With AM05, we obtain for NbVRh2Pt2Zn2 in C222, #21 a density of states within about 0.2 eV of the Fermi level of 0.534 states/eV per atom, a spin polarisation near the Fermi level of 33.62 % and a largest spin moment on one atom of 0.438 μB.
Calculations on La2Pd2Sn in Immm, #71 with BEEF-vdW yield a density of states within about 0.2 eV of the Fermi level of 0.423 states/eV per atom.
With GFN1-xTB (tight binding), we obtain for Ge3Si2C in I-4m2, #119 a density of states within about 0.2 eV of the Fermi level of 0.050 states/eV per atom, a shear modulus (Hill average) of 40.58 GPa, a Young's modulus (Hill average) of 106.6 GPa, an elastic constant C11 of 158.4 GPa, an elastic constant C12 of 57.09 GPa and an elastic constant C13 of 71.64 GPa.
Calculations on Sr2Si3Al in P-6m2, #187 (keeping the Sr2Ga3Al lattice) with LDA (remark: doubtful) yield a density of states within about 0.2 eV of the Fermi level of 0.481 states/eV per atom.
With LDA, we obtain for GaSb in R-3m a density of states within about 0.2 eV of the Fermi level of 0.045 states/eV per atom and an energy relative to the zinc blende structure of 81.60 meV/atom.
Calculations on Hf3TaC4 in Pmmm, #47 with LDA yield a density of states within about 0.2 eV of the Fermi level of 0.202 states/eV per atom.
With LDA, we obtain for Ta2FeCoPt4 in Cmmm, #65 a density of states within about 0.2 eV of the Fermi level of 0.796 states/eV per atom, a spin polarisation near the Fermi level of -52.67 % and a largest spin moment on one atom of 2.106 μB.
With HSE03, we obtain for PtIrCu2 in Fm-3m, #225 a density of states within about 0.2 eV of the Fermi level of 1.134 states/eV per atom and a mean Fermi velocity of 2.939 10⁵ m/s.
Calculations on ZrNb2 in Cmcm, #63 with HSE06 yield a density of states within about 0.2 eV of the Fermi level of 0.995 states/eV per atom.
Calculations on LuNiF6 in R-3 (on the lattice of LuRhF6) with GGA-PBEsol yield a density of states within about 0.2 eV of the Fermi level of 0.464 states/eV per atom, a spin polarisation near the Fermi level of 99.92 % and a largest spin moment on one atom of 0.835 μB.
With SCAN+rVV10, we obtain for Y3AgAl5 in P-62m, #189 a density of states within about 0.2 eV of the Fermi level of 0.343 states/eV per atom.
Calculations on L12 Au3Ni with LDA (remark: doubtful) yield a density of states within about 0.2 eV of the Fermi level of 0.720 states/eV per atom and a mean Fermi velocity of 4.539 10⁵ m/s.
With MVS, we obtain for Sn7C in Pmm2, #25 a density of states within about 0.2 eV of the Fermi level of 0.085 states/eV per atom.
Calculations on ScPtC2 in P4/nmm, #129 with optB88-vdW yield a density of states within about 0.2 eV of the Fermi level of 0.313 states/eV per atom.
Calculations on InCu4Sn in F-43m, #216 with HSE06 yield a density of states within about 0.2 eV of the Fermi level of 0.201 states/eV per atom.
With HSE06, we obtain for Ti6O in P-31m, #162 (-2% [11-20] uniaxial strain) a density of states within about 0.2 eV of the Fermi level of 0.463 states/eV per atom, an energy relative to the unstrained cell of 3.737 meV/atom and a uniaxial stress, positive in tension of -4.067 GPa.